We ran HSE06 ΔSCF on r2SCAN+rVV10 geometries on an O atom (bonded to C and Al; accepting 2 H bonds from O) of intact adsorbed AlMe2(OiPr) on hydroxylated α-Al2O3(0001) surface with 15.3 bridging OH groups per nm² (coverage 0.73 per nm²) (remark: its lab check passed, but had no case like this) and found that its core-level O 1s binding energy (from the vacuum level of the adsorbate-free surface, calibrated to one measured line) is 535.17 eV and its core-level O 1s binding-energy shift (relative to the substrate's own line) is 1.02 eV. We ran r2SCAN ΔSCF on r2SCAN+rVV10 geometries on a surface O atom (bonded to H and Si, and to Mg of the adsorbate; level with the adsorbate-free surface's top heavy atom) beside the adsorbed product of the step O-H* + MgCp2 → O-Mg(C5H5)* + CpH on α-cristobalite SiO2(101) surface with 4.9 single silanol groups per nm² (coverage 0.61 per nm²) (remark: its lab check passed, but had no case like this; the product may have lower forms) and found that its core-level O 1s binding energy (from the vacuum level of the adsorbate-free surface, calibrated to one measured line) is 539.70 eV, its core-level O 1s binding-energy shift (relative to the substrate's own line) is 1.73 eV, its initial-state part of the O 1s shift (relative to the substrate's own line) is 1.35 eV and its final-state (screening) part of the O 1s shift (relative to the substrate's own line) is 0.38 eV. When a surface O atom (bonded to 2 Hf, and to Si of the adsorbate; 0.1 Å above the adsorbate-free surface's top heavy atom) beside reacted SiF4 (split into F3Si (on Hf and O) and F (on Hf)) on bare monoclinic-phase HfO2 (-111) substrate (coverage 0.76 per nm²) is calculated with r2SCAN ΔSCF on r2SCAN+rVV10 geometries (remark: its lab check passed, but had no case like this; other products may be lower), the core-level O 1s binding energy (from the vacuum level of the adsorbate-free surface, calibrated to one measured line) is 537.34 eV, the core-level O 1s binding-energy shift (relative to the substrate's own line) is 1.85 eV, the initial-state part of the O 1s shift (relative to the substrate's own line) is 0.85 eV and the final-state (screening) part of the O 1s shift (relative to the substrate's own line) is 1.00 eV. When a surface O atom (bonded to Ga and 3 In; 2.9 Å below the adsorbate-free surface's top heavy atom) beside reacted HF (split into F (on In and Zn) and H (on O)) on bare amorphous InGaZnO4 (coverage 0.86 per nm²) is calculated with HSE06 ΔSCF on r2SCAN+rVV10 geometries (remark: its lab check passed, but had no case like this; one small patch, and a learned potential made the glass; other products may be lower), the core-level O 1s binding energy (from the vacuum level of the adsorbate-free surface, calibrated to one measured line) is 536.49 eV and the core-level O 1s binding-energy shift (relative to the substrate's own line) is 0.44 eV.